Calculated properties

[HSE06+D3(BJ)] TaMoS3Se in R3m, Te-on-Se substitution (TeSe), 1 of 4 replaced: near-Fermi-level density of states (DOS, window half-width ≈ 0.4 eV) = 0.312 states/eV per atom
[DFT (LDA)] Ti10CuSb5 in C2, neutral Sb vacancy (next to 10 Ti), 32-atom cell: near-Fermi-level density of states (DOS, window half-width ≈ 0.4 eV) = 1.090 states/eV per atom
[DFT-PBEsol] MgSc2Au4In in R-3m, neutral antisite In on the Au sublattice (InAu) (next to 6 Au, 1 In, 3 Mg and 4 Sc), 32-atom supercell: near-Fermi-level density of states (DOS, window half-width ≈ 0.4 eV) = 0.450 states/eV per atom
[DFT-HSE06] Cr3CN in Cmcm, P-on-N substitution (PN), 1 of 6 replaced: near-Fermi-level density of states (DOS, window half-width ≈ 0.4 eV) = 0.504 states/eV per atom